Calculated properties

| crystal | symmetry | theory | result | experiment |
|---|---|---|---|---|
| trigonal Mg2SrN2 | P-3m1 | r²SCANh | E_form -0.86 eV per atom | - |
| triclinic Tl4TeO5 | P1 | r²SCAN+rVV10 | magnetization M 0.00 Bohr magnetons per atom | - |
| RaAg2SiSe4 | I222 | hybrid DFT (HSE06) | calculated minimum direct band gap 1.64 eV | - |
| 1T-titanium(IV) selenide | P-3m1 | r²SCAN+rVV10 | ρ 5.17 g cm⁻³; ΔE vs. competing phases -40 meV/atom; cohesive energy per atom 4.74 eV per atom; density of states at the Fermi energy 0.18 per eV per atom | density 5.26 g/cm³ (hexagonal), cohesive energy 4.49 eV per atom (heats of formation) |